DFT results

compound; symmetry; system; experiment; theory; remark; result
CuSb4AlTe8; C2/m, #12; atomically thin sheet, 1 layer; -; rev-vdW-DF2; -; valence band maximum below the vacuum level 3.66 eV
ordered PbSe0.25S0.75; Pm-3m, #221; -; -; GGA-PBE; -; bulk modulus B 51 GPa
YOI; -; sheet; -; GGA-PBE; -; valence band maximum below the vacuum level 6.22 eV
quartz (silica); P3_221, #154; (0001) surface, 9.1 Å film; SiO2 (amorphous): electron affinity 0.9 eV (298 K); HSE06@PBE; -; CBM depth below vacuum 4.11 eV
AgPdAl2; Fm-3m, #225; (110) surface, 11.1 Å film; -; DFT-LDA; doubtful: it includes the strain energy of another functional's geometry; γ_surf 1.22 J/m²
MnFe2Al; Immm, #71; Cd on the Al site (Cd_{Al}), under +0.75% of biaxial strain in the (100) plane ({110} on the underlying cubic axes), 1 in 8; -; optB88-vdW; doubtful; "total spin magnetic moment of the cell 0.355 μ_B; highest spin moment of any atom 2.179 μ_B"
Li3Ag; Fm-3m, #225; neutral Li-on-Ag antisite (Li_{Ag}), 32-atom cell, Li-rich; -; r²SCAN; -; E_f 0.11 eV
wurtzite indium nitride; -; -; band gap 0.7 eV (300 K, direct); HSE; -; calculated E_gap 0.71 eV
ordered Cd0.5Zn0.5O; P-4m2, #115; -; -; GGA-PBE; -; "cell length a 3.413 angstrom; c 4.954 angstrom"
YSc2InN4; I4/mmm, #139; (100) surface, 11.6 Å film; -; HSE; -; CBM depth below vacuum 2.28 eV
RuCoAl2; P4/mmm, #123; -; -; PET-OMat-S (machine-learned potential); -; "Voigt–Reuss–Hill shear modulus 102.1 GPa; modulus of elasticity (Hill average) 257.6 GPa; elastic stiffness constant C11 275.9 GPa; elastic stiffness constant C12 118.3 GPa; elastic stiffness constant C13 133.9 GPa; elastic stiffness constant C33 303.9 GPa"
Ga3P2As; I-4m2, #119; (100) surface, 3.9 Å film; -; GGA-PBEsol; -; "average distance from each atom to its closest neighbor 2.305 angstrom; z_max − z_min of the slab's atomic positions 4.424 angstrom; minimum atomic pair distance r_min 2.275 angstrom"
diniobium carbide (Nb2C); -; film with its surfaces parallel to the (10-10) planes, about 11 Å thick, with W for the outermost Nb; -; GGA-PBE; -; "average distance from each atom to its closest neighbor 2.149 angstrom; thickness t measured between outermost atomic centres 9.154 angstrom; nearest-neighbor distance between a substituted site and the rest of the film 2.048 angstrom"
ordered Ge0.5Si0.5O2; P-42_1m, #113; (100) surface, 6.5 Å film; -; GGA-PBEsol; -; "average distance from each atom to its closest neighbor 1.764 angstrom; z_max − z_min of the slab's atomic positions 6.212 angstrom; minimum atomic pair distance r_min 1.703 angstrom"
ZnV2O6; C2; Hf substituting for V, 1 in 8; -; GGA-PBE; doubtful; substitutional energy 0.10 eV
Ga2Te2Se; Cc, #9; -; -; MACE-MPA-0 (machine-learned potential); -; "Voigt–Reuss–Hill shear modulus 15.26 GPa; modulus of elasticity (Hill average) 37.96 GPa; highest Γ-point phonon frequency of the simulation cell 238.7 1/cm; VRH Poisson's ratio 0.243; aggregate compressional wave velocity VP 2.982 km s⁻¹; shear sound speed (polycrystalline) 1.736 km s⁻¹"
Ga2AlP3; Imm2, #44; (100) surface, 7.7 Å film; -; GGA-PBE; -; CBM depth below vacuum 4.13 eV
Nb3CN2; Immm, #71; -; -; PET-OMat-S (machine-learned potential); -; lowest optical phonon frequency at Γ (imaginary shown as negative) 128.0 1/cm
CdZnSSe; P3m1; -; -; GGA-PBEsol; -; "cell length a 4.048 angstrom; c 6.647 angstrom"
orthorhombic platinum silicide; -; (010) surface, 7.2 Å film; -; optB88-vdW; doubtful: it includes the strain energy of another functional's geometry; γ_surf 1.59 J/m²
ordered Ge0.4Si0.6; C2/m, #12; Ga on the Si site (Ga_{Si}) (next to 4 Ge), 1 in 18; -; GGA-PBEsol; doubtful; substitutional energy 0.17 eV
NiAs-type MgTe; P63/mmc; -; MgTe (phase not stated): formation enthalpy -209.3 kJ/mol (298.15 K); SevenNet-l3i5 (machine-learned potential); -; formation energy -0.82 eV per atom
In3GaSe2S2; P3m1; -; -; PBE+D3(BJ); -; "elastic stiffness constant C13 11.74 GPa; elastic stiffness constant C33 36.23 GPa; elastic stiffness constant C44 8.98 GPa"
CsAgF3; I4/mcm; (100) surface, 12.6 Å film; -; PET-MAD-S 1.6 (machine-learned potential); doubtful; γ_surf 0.39 J/m²
ordered CdS0.75Se0.25; Cm, #8; (010) surface, 8.5 Å film; -; PBE+D3; -; CBM depth below vacuum 4.03 eV
cubic perovskite potassium bismuthate; -; -; -; r²SCAN; -; highest Γ-point phonon frequency of the simulation cell 676.2 1/cm
MoReS4; Pm; sheet, 1 layer; -; WC; doubtful: it includes the strain energy of another functional's geometry; formation energy -0.68 eV per atom
scandium aluminate (ScAlO3); C2/m, #12; (100) surface, 12.3 Å film; -; GGA-PBEsol; -; calculated Eg (direct) 4.446 eV
ordered In0.2Ga0.4Al0.4As; Cm, #8; (010) surface, 6.2 Å film; -; r²SCAN; -; valence band maximum below the vacuum level 5.40 eV
AuSn4; Ccce, #68; (110) surface, 11.4 Å film; -; PBE+D3; -; work function φ 4.08 eV
K2Ge2CS; P3m1, #156; (11-20) surface, 7.0 Å film; -; GGA-PBE; -; γ_surf -0.26 J/m²
AgInOSe; I212121; Hg substituting for In, 25% Hg; -; r²SCAN; -; D(E) averaged from about 0.4 eV below to about 0.4 eV above EF 0.298 states/eV per atom